2H-MoS<sub>2</sub>, Hf<sub>Mo</sub> center / hybrid DFT (HSE06) / distance between Hf and its nearest neighbor S in the 0 charge state: 2.47 Å / displacement of Hf from the lattice site in charge state 0: 0.01 Å / distance between Hf and its nearest neighbor S in the -1 charge state: 2.47 Å / displacement of Hf from the lattice site in charge state -1: 0.01 Å / distance between Hf and its nearest neighbor S in the -2 charge state: 2.48 Å / displacement of Hf from the lattice site in charge state -2: 0.00 Å